First-principles data

Formula; Symmetry; Case; Method; Remark; Energy of substitution [eV]
Rh₁₄FeMo; P4/mmm; Rh-site Ag (site 2 of 5), site fraction 1/28; DFT-r2SCAN; doubtful; 0.41